crystal, space group, method, result
Sr4PdAu3Zn4, Pm, r²SCAN, average nearest-neighbor distance around Pd (CN = 4) 2.691 Å; average nearest-neighbor distance around Au (CN = 4) 2.772 Å
Ni3PdSe8Sr4, C2/m, r²SCAN, average nearest-neighbor distance around Pd (CN = 4) 2.468 Å; average nearest-neighbor distance around Ni (CN = 4) 2.360 Å